{"compound": "Mg at the Cu Σ3 (112)[1-10] symmetric tilt GB (fcc)", "system": "one solute atom per 0.63 nm²", "method": "RPBE", "remark": "the same calculation in r2SCAN missed its lab check", "solute binding energy at the most stable site relative to a substitutional site in bulk Cu, negative if bound [eV]": -0.29}